{"formula": "a free-standing (11-20) film of 8 cation layers cut from hexagonal (P-3m1) La2O3", "case": "indexed on a 3.9 × 3.9 × 6.1 Å cell, with 4 H2O taken up on each face per 41 Å² cell", "xc": "PBEsol on r2SCAN+rVV10 geometries", "remark": "not checked against measurements", "energy relative to the bulk hexagonal (P-3m1) phase and free H2O at 0 K [meV per cation]": -268.6}